## BiNb2Te3 [P-3m1], same cell size and shape as BiSb2Te3
r²SCAN+D3(BJ) results
remark: doubtful: a control may not isolate what it is meant to, or may not be quite as described
density of states within about 0.4 eV of the Fermi level: 0.458 states/eV per atom

## NaCaYF6 [P3]
HSE06 results
theoretical band gap: 9.81 eV

## In2Pb7 [P-31m], same cell size and shape as In2Sn7
PBEsol results
theoretical band gap: 0.00 eV

## MnNiGe [P63/mmc], spins parallel
rVV10 results
volume: 12.8 Å³ per atom

## RuFe2AlC [P4/mmm]
RPA@PBEsol results
remark: doubtful: it includes the strain energy of another functional's geometry
formation energy: -0.10 eV per atom

## BaAl2Fe2O7 [P63/m], at 4.5 GPa
r2SCAN results
elastic constant C44: 72.33 GPa
largest spin moment on one atom: 4.062 μB
Poisson's ratio (Hill average): 0.310
longitudinal speed of sound in a polycrystal: 7.563 km/s
transverse speed of sound in a polycrystal: 3.967 km/s
elastic Debye temperature: 573.1 K

## LuInC3N6 [R3]
r2SCAN results
onset of strong absorption (10 per μm): 3.870 eV
reflectance at 589 nm: 12.70 %
refractive index at 589 nm: 2.107
extinction coefficient at 589 nm: 0.000
refractive index at 193 nm: 2.013
extinction coefficient at 193 nm: 0.918

## Ti6RhPd [Pm-3], same cell size and shape as V6RhPd
r2SCAN results
remark: doubtful: the average over energy may be far from the value at the Fermi level itself, and can even change the other way
density of states within about 0.2 eV of the Fermi level: 1.169 states/eV per atom

## LiPd2Zn [Fm-3m]
optB88-vdW results
density of states within about 0.2 eV of the Fermi level: 0.179 states/eV per atom
mean Fermi velocity: 10.25 10⁵ m/s

## CdHg2S2Se [Cmc21], at 3 GPa
HSE06 results
volume: 25.8 Å³ per atom

## MnPd2Au [Fm-3m]
LDA results
magnetic moment: 1.11 μB per atom

## TiNiSi2 [P4/mmm]
PET-OMat-S (machine-learned potential) results
formation energy: -0.50 eV per atom